r²SCAN predicts that BaSr₃F₈ (Pm-3m) has a wavenumber of the highest-lying longitudinal polar phonon of 375 1/cm.

r²SCAN gives La₂CrO₆ (C2/c) a wavenumber of the highest-lying longitudinal polar phonon of 991 1/cm.

r²SCAN gives Cs₃GeF₇ (P4/mbm) a wavenumber of the highest-lying longitudinal polar phonon of 620 1/cm.

r²SCAN gives CaLu₂O₄ (Pnma) a wavenumber of the highest-lying longitudinal polar phonon of 667 1/cm.

r2SCAN+U and HSE06 gives Ba2Nd2Fe4O11 (Cmmm) a wavenumber of the highest-lying longitudinal polar phonon of 736 1/cm.

r2SCAN and HSE06 gives Cr₂VS₄ (C2/m) a wavenumber of the highest-lying longitudinal polar phonon of 402 1/cm.

r²SCAN predicts that TiFeCoAl (F-43m) has a wavenumber of the highest-lying longitudinal polar phonon of 388 1/cm.

r²SCAN predicts that Sc₂TiO₅ (Pnma) has a wavenumber of the highest-lying longitudinal polar phonon of 888 1/cm.

r2SCAN and r2SCAN+rVV10 predicts that CsErZnTe₃ (Cmcm) has a wavenumber of the highest-lying longitudinal polar phonon of 199 1/cm.

r²SCAN predicts that Ba₄Ti₃O₁₀ (Fmm2) has a wavenumber of the highest-lying longitudinal polar phonon of 675 1/cm.

r2SCAN+U and HSE06 predicts that MgCoF6 (P-31c) has a wavenumber of the highest-lying longitudinal polar phonon of 716 1/cm.

r²SCAN predicts that CaSiN2 (I-42d) has a wavenumber of the highest-lying longitudinal polar phonon of 1020 1/cm.